Computed values

According to r2SCAN, BaCuF5 (Immm) has a rms displacement along one axis at 0 K (Ba) of 0.041 Å, a rms displacement along one axis at 0 K (Cu) of 0.043 Å and a rms displacement along one axis at 0 K (F) of 0.069 Å.